Calculated properties

- a-In-Ga-O (cation ratio In:Ga = 2:1), O atom (bonded to 3 In and 1 Ga; 3.99 Å from the defect) at an O vacancy (charge 0; the missing O was bonded to 4 In; nearest metals In at 1.6 Å, In at 2.2 Å, In at 2.2 Å, In at 2.6 Å and In at 3.6 Å): HSE06 on r2SCAN geometries (remark: such values missed their lab check; a learned potential made the glass) quadrupole coupling C_Q of ¹⁷O -0.95 MHz
- antipolar orthorhombic Hf0.5Zr0.5O2 (Pbca) with 3.12 cat.% La, 3.12 cat.% Gd and charge-compensating oxygen vacancies (1.56% of O sites), zero pressure, one Hf15Zr15LaGdO63 SQS: DFT-LDA (remark: not checked against measurements) shortest edge of the pseudocubic cell 4.987 Å, middle edge of the pseudocubic cell 5.051 Å, longest edge of the pseudocubic cell 5.215 Å
- a-Ga-Zn-O (cation ratio Ga:Zn = 1:2), O atom (bonded to 2 Ga and 1 Zn; 3.83 Å from the defect) at an O vacancy (charge +2; the missing O was bonded to 4 Zn; nearest metals Zn at 2.2 Å, Zn at 2.6 Å, Zn at 2.8 Å, Ga at 3.1 Å and Zn at 3.3 Å): LAK on r2SCAN geometries (remark: such values missed their lab check; a learned potential made the glass; includes a lasting rearrangement of the glass) quadrupole coupling C_Q of ¹⁷O 4.48 MHz
- hexagonal La2O3 (P-3m1), Al on La's site next to Zr on La's site, charge 0, spin 1/2, about Cs symmetry: r2SCAN on HSE06 geometries (remark: this charge is never the stable one) net spin on all the Al atoms 0.01 electrons, net spin on all the La atoms 0.19 electrons, net spin on all the O atoms 0.35 electrons, net spin on all the Zr atoms 0.44 electrons
- polar orthorhombic (Pca21) Hf0.25Zr0.75O2 with Si on 6.25% of the cation sites, stress-free, one quasi-random Zr23Hf7Si2O64 cell, uniform polarization reversal through the tetragonal structure: DFT (PBEsol) (remark: not checked against measurements; a more distorted form of the stress-free polar phase is lower) switching barrier 21.3 meV per formula unit, energy of the reversed state relative to the start, with the dopants left in place 14.8 meV per formula unit, spontaneous polarization (half the charge switched along c) 41.7 μC/cm²
- a-In-Ga-O (cation ratio In:Ga = 1:5), O atom (neighbours Ga at 1.82 Å (which has 4 O), Ga at 1.86 Å (5 O), Ga at 2.10 Å (5 O); 2.21 Å from the defect) at an O vacancy (charge +2; the missing O was bonded to 3 Ga; nearest metals Ga at 2.0 Å, Ga at 2.0 Å, Ga at 2.3 Å, Ga at 2.8 Å and Ga at 3.0 Å): r2SCAN meta-GGA (remark: not checked against measurements; a learned potential made the glass; without the cell's charged background, about 0.2 eV higher per unit of positive charge; with the core hole its sign may differ) initial-state O 1s binding-energy shift (relative to its element's mean in the defect-free film) 0.44 eV, initial-state O 1s binding-energy shift (relative to the same atom without the defect) 0.99 eV
- As vacancy near the pseudomorphic Al0.25Ga0.75As/GaAs(001) interface, 6.4 Å from interface 1 on the GaAs side, site with 4 Ga neighbors: HISS (remark: one site in one model; the same calculation in HSE06 missed its lab check) transition level above valence band of GaAs (+3/+1) 0.17 eV, transition level above valence band of GaAs (+1/-1) 0.96 eV
- (110) face of GaP with no preadsorbed species, etch step *PH2 + *PH → *P + PH3(g) (PH3 forming from PH2 and a neighbouring PH; once the site has reacted with 3 HBr), simulation cell of 1.25 nm²: transition-state theory on RPBE//r2SCAN+rVV10 (remark: not checked against measurements; the initial surface may have a lower form) log10 of the rate constant of crossing the barrier in s⁻¹ (25 °C) -15.4, log10 of the rate constant of crossing the barrier in s⁻¹ (250 °C) -2.8, log10 of the rate constant of crossing the barrier in s⁻¹ (600 °C) 3.9
- Nb (Im-3m), vacancy-assisted Os migration, substituting for Nb, as a complex with a vacant Nb site: r2SCAN meta-GGA (remark: not checked against measurements) migration barrier (in all three dimensions) 2.13 eV, top of the highest hop in which the guest moves (above the lowest guest-vacancy pair) 2.13 eV, solute-vacancy binding energy (positive if they attract) 0.24 eV
- P21/c HfO2 with 6.25% of the cations replaced by Lu, charge-balanced by O vacancies at 1.56% site concentration, -2% biaxial strain relative to the polar phase's (001) plane, lowest-energy orientation for this phase, one Hf30Lu2O63 SQS cell: r2SCAN+rVV10 (remark: not checked against measurements) shortest edge of the pseudocubic cell 4.929 Å, middle edge of the pseudocubic cell 5.134 Å, longest edge of the pseudocubic cell 5.344 Å
- amorphous phase of In-Ga-Zn-O with 1:3:2 cation stoichiometry, Ga atom (bonded to 4 O; 3.82 Å from the defect) at an O vacancy with one H 3.6 Å away (charge -1; as H on metal; the missing O was bonded to 1 Ga and 3 Zn; the metals nearest to the vacant site are Zn at 1.2 Å, Ga at 1.6 Å, Zn at 2.4 Å, Ga at 3.0 Å and Ga at 3.5 Å): r2SCAN meta-GGA (remark: not checked against measurements; a learned potential made the glass; metals trap two of the electrons, and in HSE06 such forms are almost never as stable as charge +1; without the cell's charged background, about 0.2 eV higher per unit of positive charge; with the core hole its sign may differ) initial-state Ga 1s binding-energy shift (relative to its element's mean in the defect-free film) -0.15 eV, initial-state Ga 1s binding-energy shift (relative to the same atom without the defect) 0.00 eV
- δ-ZnCl2(100), reaction Zn* + Cl* + HI(g) → ZnI* + HCl(g) at a top Zn atom (originally bonded to 4 Cl), 1.82 nm² cell: rev-vdW-DF2//r2SCAN+rVV10 (remark: not checked against measurements) reaction energy of the ligand's uptake -0.25 eV
- Mo-atom interstitial in amorphous SiCN:H film material with hydrogen concentration of 21 at.%, charge state q = +1, arithmetic mean over cells: r2SCAN meta-GGA (remark: the glass is a bond-switching model; the guest binds to a flaw of the glass in some cells) Bader charge of Mo (at the start of migration) 1.11 e, net spin moment (at the start of migration) 1 μB, distance from Mo to its nearest atom (at the start of migration) 1.87 Å, strain energy of the glass (at the start of migration) 3.43 eV
- clean (-111) face of HfO2 in the monoclinic phase, surface O atom (bonded to 3 Hf, and to Zr of the adsorbate; 0.6 Å below the adsorbate-free surface's top heavy atom) beside the adsorbed product of the step ZrCp(NMe2)3 → Zr(C5H5)(NMe2)2* + NMe2*, adsorption density 0.76 nm⁻²: PBEsol ΔSCF on r2SCAN+rVV10 geometries (remark: its lab check passed, but had no case like this; the product may have lower forms) core-level O 1s binding energy (from the vacuum level of the adsorbate-free surface, calibrated to one measured line) 535.58 eV, core-level O 1s binding-energy shift (relative to the substrate's own line) -0.08 eV
- α-quartz SiO2, Sn–Zr complex (Sn_Si–Zr_Si), charge +1, spin 1/2, about C1 symmetry, nucleus: Sn with 4 O at 1.90 to 2.01 Å, part of the defect, 2.01 Å from the atom with the most spin: r2SCAN on HSE06 geometries net spin on the atom (in its Voronoi cell) -0.009 electrons
- α-In2Se3-type monolayer of AlGaSe3 (Se-Al-Se-Ga-Se from the bottom), polarization-flipped form with the fourfold metal on top, at the lattice of the polar form with the fourfold metal at the bottom: DFT-LDA (remark: not checked against measurements) energy relative to the polar form -394.50 meV per 5-atom cell, electrostatic potential step (vacuum above minus below) 1.646 V
- Si0.5Ge0.5(100) surface with OH bound to the Si atom and H to the Ge atom of each dimer, on alternating sides of the row, C atom (in C2H6In; bonded to 3 H and In; one of 2 alike) of the adsorbed product of the step O-H* + InMe3 → O-InMe2* + CH4, adsorption density 0.82 nm⁻²: r2SCAN on r2SCAN+rVV10 geometries (remark: one random arrangement of the alloy; the product may have lower forms) Bader charge of C (ground state) -0.40 e, Bader charge of C (with the core hole, counting its charge) -1.21 e, adsorbate's gain of Bader electrons with the core hole (which overstates the charge transfer) 0.17, range of the initial-state C 1s shifts over the like atoms (highest less lowest) 0.19 eV
- gaseous TiCl3, name: titanium trichloride: G0W0@ωB97X-D3(BJ)//ωB97X-D3(BJ) (remark: not checked against measurements) binding energy of occupied level 1 (counted from the highest, with levels of like energy grouped) 9.7 eV, binding energy of occupied level 2 (counted from the highest, with levels of like energy grouped) 12.0 eV, binding energy of occupied level 3 (counted from the highest, with levels of like energy grouped) 12.6 eV, binding energy of occupied level 4 (counted from the highest, with levels of like energy grouped) 12.6 eV, binding energy of occupied level 5 (counted from the highest, with levels of like energy grouped) 13.4 eV, binding energy of occupied level 6 (counted from the highest, with levels of like energy grouped) 13.9 eV
- amorphous Ga2O3, Ga atom (neighbours O at 1.82, 1.82, 1.85, 2.10 and 2.19 Å; nearest metal Ga at 2.94 Å; 2.52 Å from the defect) at interstitial H (charge +1; as a hydroxyl; nearest metals Ga at 2.5 Å, Ga at 2.5 Å, Ga at 2.6 Å, Ga at 2.8 Å and Ga at 2.8 Å): r2SCAN meta-GGA (remark: such values missed their lab check; a learned potential made the glass) quadrupole coupling C_Q of ⁷¹Ga 29.4 MHz, field-gradient asymmetry η 0.55
- a-Ga-Zn-O (cation ratio Ga:Zn = 1:1), O atom (bonded to 1 Ga and 3 Zn; 2.95 Å from the defect) at an O vacancy holding two H (charge 0; as two H on metals; the missing O was bonded to 2 Ga and 1 Zn; nearest metals Ga at 1.8 Å, Ga at 2.1 Å, Zn at 2.1 Å, Ga at 3.5 Å and Zn at 3.7 Å): LAK on r2SCAN geometries (remark: such values missed their lab check; a learned potential made the glass) quadrupole coupling C_Q of ¹⁷O 3.09 MHz
- protolytic elimination of CH3OH from Si(NH2)(OCH3)3 + NH3 to form Si(NH2)2(OCH3)2 in the gas phase: transition-state theory with Eckart tunneling on ωB97M-V//ωB97X-D3(BJ) (remark: this method missed its lab check on rates) log10 of the rate constant in cm³ molecule⁻¹ s⁻¹ (100 °C, high-pressure limit) -29.9, log10 of the rate constant in cm³ molecule⁻¹ s⁻¹ (200 °C, high-pressure limit) -26.7, log10 of the rate constant in cm³ molecule⁻¹ s⁻¹ (300 °C, high-pressure limit) -24.6, log10 of the rate constant in cm³ molecule⁻¹ s⁻¹ (400 °C, high-pressure limit) -23.0
- MnCl2(s) (R-3m), etch reaction MnCl2(s) + HI(g) → MnClI(g) + HCl(g): RPBE//r2SCAN+rVV10 (remark: only r2SCAN+rVV10 has a lab check's verdict) overall reaction energy per atom removed 0.75 eV
- GaN, As–B complex (As_N–B_Ga), M_tot = 0 μ_B at q = +2, M_tot = 1 μ_B at q = +1: HSE06 + one-dimensional multiphonon theory (remark: one vibration describes it poorly; such values missed their lab check badly, and real capture can be far faster) direct multiphonon capture cross-section at 300 K (hole capture at charge +1) 1.2e-16 cm², direct multiphonon capture cross-section at 150 K (hole capture at charge +1) 1.1e-17 cm², direct multiphonon capture cross-section at 450 K (hole capture at charge +1) 3.6e-16 cm², direct multiphonon capture coefficient at 300 K (hole capture at charge +1) 1.2e-09 cm³/s, activation energy of the capture cross-section near 300 K (hole capture at charge +1) 0.08 eV
- diffusion of the interstitial N along the (112)[1-10] symmetric tilt grain boundary in C11b WSi2: r2SCAN meta-GGA (remark: not checked against measurements) segregation energy from the same defect in bulk WSi2 (negative if bound) -1.47 eV